Calculated properties

N8 Si3 Zr3 [R3, #146] by BLYP (remark: doubtful: it includes the strain energy of another functional's geometry) → formation energy -1.28 eV/atom
Au1 Cs3 Te1 [P6₃/mmc, #194] by PET-OMAD-S (machine-learned potential) → formation energy -0.42 eV/atom